compound  space group  system  theory  result
Hf2Mo2CN3  P4/mmm  -  r2SCAN meta-GGA  average DOS within approximately ±0.2 eV of the Fermi level 0.536 states/eV per atom
ZnInY4  No. 123  -  r2SCAN meta-GGA  average DOS within approximately ±0.2 eV of the Fermi level 1.121 states/eV per atom
Ga4NPAs2  No. 38  -  HSE06 hybrid DFT  average DOS within approximately ±0.2 eV of the Fermi level 0.041 states/eV per atom
Zn5CaAs4  No. 164  -  r2SCAN meta-GGA  average DOS within approximately ±0.2 eV of the Fermi level 0.113 states/eV per atom
MoVGe4  No. 65  -  DFT-LDA  average DOS within approximately ±0.2 eV of the Fermi level 0.407 states/eV per atom
ReRbCl6  No. 148  -1% biaxial strain in the (10-10) plane  PBEsol+SOC  average DOS within approximately ±0.2 eV of the Fermi level 0.520 states/eV per atom; largest single-site spin moment (m_max) 1.377 Bohr magnetons; maximum absolute local orbital moment 0.321 Bohr magnetons
Rh3TiY2  No. 123  on the lattice of Sc2TiRh3  r2SCAN meta-GGA  average DOS within approximately ±0.2 eV of the Fermi level 0.662 states/eV per atom; direction-averaged ωp 4.510 eV; intraband plasma energy for polarisation parallel to the basal plane 4.253 eV; ωp ∥ c 4.985 eV; mean ρ0 × λ over crystal directions 10.79 10⁻¹⁶ Ω m²; (ρλ)_ab 12.01 10⁻¹⁶ Ω m²
Ga2BNSb2  No. 44  -  HSE06 hybrid DFT  average DOS within approximately ±0.2 eV of the Fermi level 0.323 states/eV per atom